Computed values

[r2SCAN] ordered Sc0.5In0.5N (space group P4mm, #99): lowest optical phonon frequency at Γ (imaginary shown as negative) = 87.39 cm-1, mean phonon thermal conductivity κph at a temperature of 300 K = 12.55 W/(m K), phonon thermal conductivity perpendicular to the c-axis at 300 K = 14.41 W/(m K), lattice thermal conductivity parallel to c (300 K) = 8.837 W/(m K), average κL at 300 K (isotopically pure) = 12.56 W/(m K)
[PBEsol] Ta2VN3 (space group P-62c, #190): lowest optical phonon frequency at Γ (imaginary shown as negative) = 151.4 cm-1, ρab (phonon-limited, 300 K) = 21.46 μΩ cm, c-axis electron-phonon resistivity at 300 K = 16.93 μΩ cm, dimensionless electron–phonon coupling λel-ph = 0.096, electronic mean free path at T = 300 K = 21.30 nm
[r2SCAN] Ba2PI (space group R3m, #160): lowest optical phonon frequency at Γ (imaginary shown as negative) = 51.95 cm-1, mean phonon thermal conductivity κph at a temperature of 300 K = 1.566 W/(m K), phonon thermal conductivity perpendicular to the c-axis at 300 K = 1.901 W/(m K), lattice thermal conductivity parallel to c (300 K) = 0.897 W/(m K), average κL at 300 K (isotopically pure) = 1.570 W/(m K)
[MACE-MPA-0 (machine-learned potential)] Au2CuZn (space group P4/mmm, #123) (remark: doubtful: it relaxed to a cell whose proportions differ from the given one's by over 8%): lowest optical phonon frequency at Γ (imaginary shown as negative) = 67.04 cm-1
[r2SCAN] ordered SnS0.4Te0.6 (space group Cm, #8), under biaxial strain of +2% in the (001) plane, other dimensions fixed: lowest optical phonon frequency at Γ (imaginary shown as negative) = 30.64 cm-1
[r2SCAN] TaAlCo4 (space group F-43m, #216): lowest optical phonon frequency at Γ (imaginary shown as negative) = 41.49 cm-1
[r2SCAN] In3AlAs2Sb2 (space group Pmm2): lowest optical phonon frequency at Γ (imaginary shown as negative) = 37.88 cm-1
[r2SCAN] D03 Fe3Ge, under biaxial strain of +3% in the (110) plane, other dimensions fixed: lowest optical phonon frequency at Γ (imaginary shown as negative) = 157.1 cm-1